DFT results

reactant adduct in the vapor-phase protolysis step RuCl2(CO)3 + CH3OH → Ru(CH3O)Cl(CO)3 + HCl, multiplicity: singlet by r2SCAN-D4//ωB97X-D3(BJ) (remark: not checked against measurements) → ΔH(298 K) relative to separated reactants -117.4 kJ mol⁻¹
reaction intermediate (ScBr3 + SiF2 → Sc(SiBrF2)Br2, insertion, gas phase), singlet, with both the reactant and the product bonds by PW6B95-D3(BJ)//ωB97X-D3(BJ) (remark: not checked against measurements) → ΔH(298 K) relative to separated reactants -103.5 kJ mol⁻¹
reactant complex of the gas-phase ligand exchange SnCl2 + Si(CH3)3(N(CH3)2) → Sn(N(CH3)2)Cl + SiCl(CH3)3, multiplicity: singlet by r2SCAN-D4//ωB97X-D3(BJ) (remark: not checked against measurements) → ΔH(298 K) relative to separated reactants -96.2 kJ mol⁻¹
the product complex of the gas-phase ligand exchange RhCl(CO)2 + BBr3 → RhBr(CO)2 + BBr2Cl, singlet by r2SCAN-D4//ωB97X-D3(BJ) (remark: not checked against measurements) → ΔH(298 K) relative to separated reactants -124.4 kJ mol⁻¹
product complex of the gas-phase abstraction Cu(acac)2 + O → Cu(CH3C(O)CHC(CH2)O)(acac) + OH, quartet; acac: acetylacetonate by r2SCAN-D4//ωB97X-D3(BJ) (remark: not checked against measurements) → ΔH(298 K) relative to separated reactants -98.3 kJ mol⁻¹
Zr(CH3)Cl3···In(CH3)2Cl product complex formed by gas-phase ligand exchange between ZrCl4 and In(CH3)3, multiplicity: singlet by PW6B95-D3(BJ)//ωB97X-D3(BJ) (remark: not checked against measurements) → ΔH(298 K) relative to separated reactants -69.7 kJ mol⁻¹
the reactant complex of the gas-phase protolysis MoO2Cl2 + CH3C(O)OH → MoO2(CH3C(O)O)Cl + HCl, singlet by PBE0-D3(BJ)//ωB97X-D3(BJ) (remark: not checked against measurements) → ΔH(298 K) relative to separated reactants -40.2 kJ mol⁻¹
gas-phase TaH2(CH3)Cl2···AlH3 adduct formed prior to ligand exchange to TaH3Cl2 and AlH2(CH3), multiplicity: singlet by ωB97M-V//ωB97X-D3(BJ) (remark: not checked against measurements) → ΔH(298 K) relative to separated reactants -144.0 kJ mol⁻¹
intermediate in the gas-phase formation of Ir(CH3)2F4 and Al(CH3)2F from Ir(CH3)F5 and Al(CH3)3 via ligand exchange, quartet, reactive bonds: old Ir-F and new Al-F only by ωB97M-V//ωB97X-D3(BJ) (remark: not checked against measurements; strong spin-orbit coupling is left out) → ΔH(298 K) relative to separated reactants -314.0 kJ mol⁻¹
gas-phase ReCl5···AlI3 adduct formed prior to ligand exchange to ReCl4I and AlClI2, total spin 1 by PW6B95-D3(BJ)//ωB97X-D3(BJ) (remark: not checked against measurements; strong spin-orbit coupling is left out) → ΔH(298 K) relative to separated reactants -65.3 kJ mol⁻¹
complex formed between Zn(CH3)2 and NH2 prior to the gas-phase abstraction yielding Zn(CH2)(CH3) and NH3, multiplicity = 2 by ωB97M-V//ωB97X-D3(BJ) (remark: not checked against measurements) → ΔH(298 K) relative to separated reactants -55.0 kJ mol⁻¹
reactant complex of the gas-phase abstraction SiH(N(CH3)2)3 + OH → SiH(N(CH2)(CH3))(N(CH3)2)2 + H2O, multiplicity = 2 by PW6B95-D3(BJ)//ωB97X-D3(BJ) (remark: not checked against measurements) → ΔH(298 K) relative to separated reactants -35.3 kJ mol⁻¹
an intermediate of the gas-phase ligand exchange PtF6 + SiH3N(CH3)2 → Pt(N(CH3)2)F5 + SiH3F, triplet, whose only reacting bonds are the old Pt-F and the new Si-F by PW6B95-D3(BJ)//ωB97X-D3(BJ) (remark: not checked against measurements; strong spin-orbit coupling is left out) → ΔH(298 K) relative to separated reactants -285.5 kJ mol⁻¹
reactant complex of the gas-phase reaction Mo(MeCp)(CO)(NO) + C6H5OH → MoH(OC6H5)(MeCp)(CO)(NO), singlet; second reactant: a molecular model of a phenolic hydroxyl; surface modeled: an oxidised carbon mask, or a resist by ωB97M-V//ωB97X-D3(BJ) (remark: not checked against measurements) → ΔH(298 K) relative to separated reactants -108.5 kJ mol⁻¹
the product complex of the gas-phase abstraction Cu(iPr-amd) + O → Cu(CH3CH(CH3)NC(CH2)NCH(CH3)CH3) + OH, triplet; iPr-amd: N,N'-diisopropylacetamidinate by PBE0-D3(BJ)//ωB97X-D3(BJ) (remark: not checked against measurements) → ΔH(298 K) relative to separated reactants -326.8 kJ mol⁻¹
the product complex of the gas-phase ligand exchange Ru(CH2CHCH2)2(cod) + BH3 → RuH(CH2CHCH2)(cod) + BH2CH2CHCH2, singlet; cod: 1,5-cyclooctadiene by r2SCAN-D4//ωB97X-D3(BJ) (remark: not checked against measurements) → ΔH(298 K) relative to separated reactants -101.4 kJ mol⁻¹
an intermediate of the gas-phase ligand exchange TaCl5 + In(CH3)3 → Ta(CH3)Cl4 + In(CH3)2Cl, singlet, with both the old and the new bonds, off the path by r2SCAN-D4//ωB97X-D3(BJ) (remark: not checked against measurements) → ΔH(298 K) relative to separated reactants -64.4 kJ mol⁻¹
an intermediate of the gas-phase insertion NiCl2 + SiF2 → Ni(SiClF2)Cl, triplet, with both the old and the new bonds by ωB97M-V//ωB97X-D3(BJ) (remark: not checked against measurements) → ΔH(298 K) relative to separated reactants -91.5 kJ mol⁻¹
the product complex of the gas-phase ligand exchange TaF5 + Ga(CH3)3 → Ta(CH3)F4 + Ga(CH3)2F, singlet by ωB97M-V//ωB97X-D3(BJ) (remark: not checked against measurements) → ΔH(298 K) relative to separated reactants -99.4 kJ mol⁻¹
the product complex of the gas-phase ligand exchange In(CH3)3 + BBr3 → In(CH3)2Br + BBr2CH3, singlet by PBE0-D3(BJ)//ωB97X-D3(BJ) (remark: not checked against measurements) → ΔH(298 K) relative to separated reactants -182.9 kJ mol⁻¹
gas-phase NiHCl···BH3 adduct formed prior to ligand exchange to NiH2 and BH2Cl, total spin 1 by PW6B95-D3(BJ)//ωB97X-D3(BJ) (remark: not checked against measurements) → ΔH(298 K) relative to separated reactants -224.3 kJ mol⁻¹
Ta(CH3)Cl4···In(CH3)2Cl product complex formed by gas-phase ligand exchange between TaCl5 and In(CH3)3, multiplicity: singlet by ωB97M-V//ωB97X-D3(BJ) (remark: not checked against measurements) → ΔH(298 K) relative to separated reactants -120.7 kJ mol⁻¹
product complex of the gas-phase protolysis Hf(N(CH3)2)3Cp + CH3OH → Hf(N(CH3)2)2(CH3O)Cp + HN(CH3)2, multiplicity: singlet by PBE0-D3(BJ)//ωB97X-D3(BJ) (remark: not checked against measurements) → ΔH(298 K) relative to separated reactants -98.2 kJ mol⁻¹
gas-phase RhHCl2···BH3 adduct formed prior to ligand exchange to RhH2Cl and BH2Cl, total spin 1 by PBE0-D3(BJ)//ωB97X-D3(BJ) (remark: not checked against measurements) → ΔH(298 K) relative to separated reactants -95.9 kJ mol⁻¹
the reactant complex of the gas-phase protolysis Al(C2H5)3 + CH3SH → Al(C2H5)2(CH3S) + C2H6, singlet by PW6B95-D3(BJ)//ωB97X-D3(BJ) (remark: not checked against measurements) → ΔH(298 K) relative to separated reactants -63.3 kJ mol⁻¹